O6ScY3 [Cmc2_1], evaluated at temperature T = 300 K / DFT-r2SCAN / κph: 4.7 W/(m·K) / isotopically pure lattice thermal conductivity: 4.7 W/(m·K) / κL at 100 nm grain size: 3.2 W/(m·K) / lattice thermal diffusivity αL: 1.9 mm²/s / volumetric heat capacity at constant volume: 2.45 MJ/(m³ K) / heat-capacity-weighted anharmonic phonon linewidth as a percentage of frequency: 2.2
oP10-chromium tetraboride, evaluated at temperature T = 600 K / DFT-r2SCAN (remark: metallic, and in good metals electrons carry most of the heat; by r2SCAN, their part is 47 W/(m K) at 300 K; the lattice part leaves out scattering by electrons, so may be too high) / κph: 29 W/(m·K) / isotopically pure lattice thermal conductivity: 31 W/(m·K) / κL at 100 nm grain size: 20 W/(m·K) / lattice thermal diffusivity αL: 6.1 mm²/s / volumetric heat capacity at constant volume: 4.79 MJ/(m³ K) / heat-capacity-weighted anharmonic phonon linewidth as a percentage of frequency: 0.76